First-principles data

Task: estimate the r2SCAN result for ZnTe (F4̄3m, no. 216) (under uniaxial tension along [100], all other stress components relaxed).
Answer: lateral strain ε_lat parallel to [010] at 1% axial extension -0.4 %, lateral strain ε_lat parallel to [010] at 2.5% axial extension -0.9 %, lateral strain ε_lat parallel to [010] at 5% axial extension -1.6 %, lateral strain ε_lat parallel to [010] at 7.5% axial extension -2.4 %, lateral strain ε_lat parallel to [010] at 10% axial extension -3.0 % and lateral strain ε_lat parallel to [010] at 12.5% axial extension -3.6 %

Q: What does PBEsol give for Co (Fm3̄m, no. 225) (under uniaxial tension along [111], all other stress components relaxed) (remark: past the first instability in PBEsol)?
A: The ε_trans (⊥ load, ⊥ [11̄0]) at ε_axial = +12.5% is -1.9 %, the ε_trans (⊥ load, ⊥ [11̄0]) at ε_axial = +15% is -2.1 %, the ε_trans (⊥ load, ⊥ [11̄0]) at ε_axial = +17.5% is -2.4 %, the ε_trans (⊥ load, ⊥ [11̄0]) at ε_axial = +20% is -2.6 %, the ε_trans (⊥ load, ⊥ [11̄0]) at ε_axial = +22.5% is -2.8 % and the ε_trans (⊥ load, ⊥ [11̄0]) at ε_axial = +25% is -2.9 %.

Task: estimate the r2SCAN result for Al₂Pt (Fm3̄m, no. 225) (cubic fluorite, compressed along [111] with the remaining strain components free to relax) (remark: past the first instability in r2SCAN).
Answer: transverse strain perpendicular to the loading direction and to [11̄0] at 8% compressive strain 2.8 %, transverse strain perpendicular to the loading direction and to [11̄0] at 10% compressive strain 3.5 %, transverse strain perpendicular to the loading direction and to [11̄0] at 12% compressive strain 4.2 %, transverse strain perpendicular to the loading direction and to [11̄0] at 14% compressive strain 4.9 %, transverse strain perpendicular to the loading direction and to [11̄0] at 16% compressive strain 5.6 % and transverse strain perpendicular to the loading direction and to [11̄0] at 18% compressive strain 6.3 %

Q: What does r2SCAN give for NaCl (Fm-3m) (in tension along [111], other stresses relaxed) (remark: past the first instability in r2SCAN)?
A: The lateral strain ε_lat parallel to [11̄0] at 22.5% axial extension is -3.4 %, the lateral strain ε_lat parallel to [11̄0] at 25% axial extension is -3.5 %, the lateral strain ε_lat parallel to [11̄0] at 27.5% axial extension is -3.4 %, the lateral strain ε_lat parallel to [11̄0] at 30% axial extension is -3.3 %, the lateral strain ε_lat parallel to [11̄0] at 32.5% axial extension is -3.1 % and the lateral strain ε_lat parallel to [11̄0] at 35% axial extension is -2.9 %.

Task: estimate the r2SCAN result for TiO₂ (I4₁/amd, no. 141) (anatase, uniaxial-stress tensile loading along [110]).
Answer: lateral strain ε_lat parallel to [001] at 1% axial extension -0.4 %, lateral strain ε_lat parallel to [001] at 2.5% axial extension -1.0 % and lateral strain ε_lat parallel to [001] at 5% axial extension -2.0 %

Q: What does r2SCAN give for BAs (F-43m) (in compression along [111], other stresses relaxed)?
A: The transverse strain along [11̄0] at 12% compressive strain is 1.8 %, the transverse strain along [11̄0] at 14% compressive strain is 2.3 %, the transverse strain along [11̄0] at 16% compressive strain is 2.8 %, the transverse strain along [11̄0] at 18% compressive strain is 3.4 %, the transverse strain along [11̄0] at 20% compressive strain is 4.1 % and the transverse strain along [11̄0] at 22% compressive strain is 4.9 %.

Q: What does r2SCAN give for an ordered alloy with S substituting for 1 of 16 Cu atoms in Cu (Fm3̄m, no. 225) (Cu₁₅S (neutral, Im-3m), loaded in tension along [110] with the transverse and shear stresses relaxed)?
A: The lateral strain ε_lat parallel to [001] at 1% axial extension is -0.9 %, the lateral strain ε_lat parallel to [001] at 2.5% axial extension is -2.3 %, the lateral strain ε_lat parallel to [001] at 5% axial extension is -4.6 %, the lateral strain ε_lat parallel to [001] at 6.2% axial extension is -5.9 %, the lateral strain ε_lat parallel to [001] at 7.5% axial extension is -7.2 % and the lateral strain ε_lat parallel to [001] at 8.8% axial extension is -8.6 %.

Q: What does r2SCAN give for an ordered alloy with Si on 1 of 16 Ge sites in Ge (Fd-3m) (neutral Ge15Si cell of symmetry R3m, in tension along [111], other stresses relaxed)?
A: The ε_trans (⊥ load, ⊥ [11̄0]) at ε_axial = +1% is -0.2 %, the ε_trans (⊥ load, ⊥ [11̄0]) at ε_axial = +2.5% is -0.4 %, the ε_trans (⊥ load, ⊥ [11̄0]) at ε_axial = +5% is -0.6 %, the ε_trans (⊥ load, ⊥ [11̄0]) at ε_axial = +7.5% is -0.8 %, the ε_trans (⊥ load, ⊥ [11̄0]) at ε_axial = +10% is -1.0 % and the ε_trans (⊥ load, ⊥ [11̄0]) at ε_axial = +12.5% is -1.1 %.

Q: What does r2SCAN give for BaZrO3 (Pm-3m) (cubic perovskite structure, in tension along [111], other stresses relaxed) (remark: past the first instability in r2SCAN)?
A: The lateral strain ε_lat parallel to [11̄0] at 37.5% axial extension is -6.3 %, the lateral strain ε_lat parallel to [11̄0] at 40% axial extension is -6.5 %, the lateral strain ε_lat parallel to [11̄0] at 42.5% axial extension is -6.7 %, the lateral strain ε_lat parallel to [11̄0] at 45% axial extension is -6.8 %, the lateral strain ε_lat parallel to [11̄0] at 47.5% axial extension is -6.9 % and the lateral strain ε_lat parallel to [11̄0] at 50% axial extension is -7.0 %.

Q: What does r2SCAN give for an ordered alloy with Zn substituting for 1 of 16 W atoms in W (Im3̄m, no. 229) (W₁₅Zn cell in Pm-3m, no net charge, uniaxial-stress tension in [100], other stress components zero)?
A: The lateral strain ε_lat parallel to [010] at 15% axial extension is -4.8 %, the lateral strain ε_lat parallel to [010] at 16.2% axial extension is -5.3 % and the lateral strain ε_lat parallel to [010] at 17.5% axial extension is -5.9 %.

Task: estimate the r2SCAN result for Pd₂Si (P6̄2m, no. 189) (Fe₂P-type phase, stretched in the [0001] direction under uniaxial stress conditions) (remark: past the first instability in r2SCAN).
Answer: ε_trans (⊥ load, ⊥ [21̄1̄0]) at ε_axial = +42.5% -8.2 %, ε_trans (⊥ load, ⊥ [21̄1̄0]) at ε_axial = +45% -8.4 %, ε_trans (⊥ load, ⊥ [21̄1̄0]) at ε_axial = +47.5% -8.5 % and ε_trans (⊥ load, ⊥ [21̄1̄0]) at ε_axial = +50% -8.7 %

Task: estimate the r2SCAN result for GeTe (R3m, no. 160) (polar rhombohedral structure, [101̄1̄] uniaxial tension, remaining stresses fully relaxed).
Answer: ε_trans (⊥ load, ⊥ [1̄21̄0]) at ε_axial = +1% -0.2 %, ε_trans (⊥ load, ⊥ [1̄21̄0]) at ε_axial = +2.5% -0.5 %, ε_trans (⊥ load, ⊥ [1̄21̄0]) at ε_axial = +5% -0.8 %, ε_trans (⊥ load, ⊥ [1̄21̄0]) at ε_axial = +5.6% -0.8 %, ε_trans (⊥ load, ⊥ [1̄21̄0]) at ε_axial = +6.2% -0.9 % and ε_trans (⊥ load, ⊥ [1̄21̄0]) at ε_axial = +6.9% -0.9 %

Q: What does r2SCAN give for AlTi (P4/mmm, no. 123) (L1₀, compressive loading along [110], remaining stress components relaxed to zero) (remark: past the first instability in r2SCAN)?
A: The transverse strain perpendicular to the loading direction and to [001] at 26% compressive strain is 3.8 %, the transverse strain perpendicular to the loading direction and to [001] at 28% compressive strain is 4.5 % and the transverse strain perpendicular to the loading direction and to [001] at 30% compressive strain is 4.6 %.